Calculated properties

harmonic transition-state theory on r2SCAN+rVV10//rev-vdW-DF2 predicts that CH3CH(ads) → CH3C(ads) + H(ads) on the Rh(111) surface (remark: the same calculation in rev-vdW-DF2 missed its lab check on barriers; the slab's lower magnetic state isn't used) has a log10 of the forward rate coefficient in s⁻¹ at 200 °C of 13.0, a log10 of the forward rate coefficient in s⁻¹ at 300 °C of 13.1, a log10 of the forward rate coefficient in s⁻¹ at 400 °C of 13.1 and a common logarithm of the rate constant of the back reaction in s⁻¹ per site, at 300 °C and unit coverages of 5.2.
harmonic transition-state theory on RPBE//rev-vdW-DF2 gives the surface reaction RuCl4(ads) + BH2(ads) → RuCl3(ads) + BH2Cl(ads) on Ru(0001) (remark: further bonds break past the saddle) a log10 of the forward rate coefficient in s⁻¹ per surface site at 200 °C, for unit coverages of the reactants of 7.0, a log10 of the forward rate coefficient in s⁻¹ per surface site at 300 °C, for unit coverages of the reactants of 8.1, a log10 of the forward rate coefficient in s⁻¹ per surface site at 400 °C, for unit coverages of the reactants of 8.9 and a common logarithm of the rate constant of the back reaction in s⁻¹ per site, at 300 °C and unit coverages of 8.8.
harmonic transition-state theory on r2SCAN+rVV10//rev-vdW-DF2 gives the reaction CH3CHCH* → CH3CHC* + H* on Al-terminated Al3Ti(110) (remark: the same calculation in rev-vdW-DF2 missed its lab check on barriers) a log10 of the forward rate coefficient in s⁻¹ at 200 °C of 9.6, a log10 of the forward rate coefficient in s⁻¹ at 300 °C of 10.2, a log10 of the forward rate coefficient in s⁻¹ at 400 °C of 10.7 and a common logarithm of the rate constant of the back reaction in s⁻¹ per site, at 300 °C and unit coverages of 10.8.
harmonic transition-state theory on r2SCAN+rVV10//rev-vdW-DF2 gives the reaction Mo(CH2CHCH2)Cp(CO)2* → Mo(CH2CHCH2)Cp(CO)* + CO* on Mo(110) precovered with 11.4 H per nm² (1.75 nm² surface supercell) (remark: the same calculation in rev-vdW-DF2 missed its lab check on clean surfaces' barriers; an adsorbed state may be short-lived; no saddle, as the path falls straight to the products; may be too fast, as any rise to the separated fragments isn't counted) a log10 of the forward rate coefficient in s⁻¹ at 200 °C of 11.1, a log10 of the forward rate coefficient in s⁻¹ at 300 °C of 11.6 and a log10 of the forward rate coefficient in s⁻¹ at 400 °C of 11.9.
harmonic transition-state theory on r2SCAN+rVV10//rev-vdW-DF2 gives SiFCH3(ads) → SiCH3(ads) + F(ads) on NiSi(111) with mixed Ni/Si termination (remark: the same calculation in rev-vdW-DF2 missed its lab check on barriers) a log10 of the forward rate coefficient in s⁻¹ at 200 °C of 8.3, a log10 of the forward rate coefficient in s⁻¹ at 300 °C of 9.0, a log10 of the forward rate coefficient in s⁻¹ at 400 °C of 9.5 and a common logarithm of the rate constant of the back reaction in s⁻¹ per site, at 300 °C and unit coverages of -0.2.
harmonic transition-state theory on rev-vdW-DF2 gives the reaction NO* → N* + O* on Ir(111) (remark: this method missed its lab check on barriers) a log10 of the forward rate coefficient in s⁻¹ at 200 °C of 0.1, a log10 of the forward rate coefficient in s⁻¹ at 300 °C of 2.4, a log10 of the forward rate coefficient in s⁻¹ at 400 °C of 4.0 and a common logarithm of the rate constant of the back reaction in s⁻¹ per site, at 300 °C and unit coverages of -6.4.
harmonic transition-state theory on rev-vdW-DF2 gives the reaction MoO(OH)* → MoO2* + H* on Mo/Si-terminated tetragonal MoSi2(110) (remark: this method missed its lab check on barriers) a log10 of the forward rate coefficient in s⁻¹ at 200 °C of 4.5, a log10 of the forward rate coefficient in s⁻¹ at 300 °C of 5.9, a log10 of the forward rate coefficient in s⁻¹ at 400 °C of 6.8 and a common logarithm of the rate constant of the back reaction in s⁻¹ per site, at 300 °C and unit coverages of 3.7.
harmonic transition-state theory on rev-vdW-DF2 gives the reaction ScCp2Cl* → Sc(cyclo[CCHCHCHCH])CpCl* + H* on Al/Sc-terminated Al3Sc(111) (remark: this method missed its lab check on barriers) a log10 of the forward rate coefficient in s⁻¹ at 200 °C of 7.9, a log10 of the forward rate coefficient in s⁻¹ at 300 °C of 8.7, a log10 of the forward rate coefficient in s⁻¹ at 400 °C of 9.3, a common logarithm of the rate constant of the back reaction in s⁻¹ per site, at 300 °C and unit coverages of -0.1 and a log₁₀ of the surface reaction probability per collision from the gas phase at 300 °C of 0.0.